First-principles data

According to r2SCAN, Ar in bcc Mo at the Σ = 3 symmetric tilt boundary, GB plane (111), rotation axis [1-10] (Γ = 1/0.69 atoms/nm²) (remark: not checked against measurements) has a free-surface segregation energy from a substitutional site in bulk Mo (negative if bound) (solute at its most stable site on either fracture surface) of -8.58 eV.